Compound; Symmetry; System; Theory; Result
tetragonal Ba1 Na2 S2; No. 139; -; GGA-PBEsol; theoretical minimum direct band gap 2.234 eV
rhombohedral ordered SnS1.75Se0.25; No. 160; -; SCAN; theoretical minimum direct band gap 1.241 eV
hexagonal H6 Hf1 K2; No. 189; +1.5% biaxial strain parallel to (0001); N12-SX; theoretical minimum direct band gap 5.330 eV
tetragonal ordered Mg0.6Zn0.4Se; No. 119; [110] axis strained uniaxially by +2%; HISS; theoretical minimum direct band gap 3.378 eV
orthorhombic Li3 P1 Se4; No. 31; -; evGW0@r²SCAN; theoretical minimum direct band gap 3.837 eV
trigonal Cd4 Mg2 S3 Se3; No. 156; pressure: 3 GPa; r²SCAN-L; theoretical minimum direct band gap 1.451 eV
Al2TaAsO8; Cmmm; -; HSE; "theoretical minimum direct band gap 3.103 eV; mh* (harmonic average over directions) 1.564 m0; isotropic shear modulus μ (Hill approximation) 145.5 GPa; VRH Young's modulus 362.9 GPa; polycrystalline Poisson's ratio ν (Hill average) 0.247; polycrystalline longitudinal sound velocity 8.274 km s⁻¹"
tetragonal ordered RbCl0.5Br0.5; No. 123; using the Cs2ClBr cell parameters; r²SCANh; theoretical minimum direct band gap 5.380 eV
rhombohedral ordered PbS0.2Se0.6Te0.2; No. 160; -; HSE; theoretical minimum direct band gap 0.753 eV
trigonal Al2 Ga1 N1 P2; No. 156; -; TASK; theoretical minimum direct band gap 1.439 eV
trigonal Li1 O2 Rb1 Zn1; No. 156; -; LDA; theoretical minimum direct band gap 1.646 eV
rhombohedral ordered TiNiGe0.5Si0.5; No. 160; using the Ti2Pt2GeSi cell parameters; HSE12s; theoretical minimum direct band gap 1.167 eV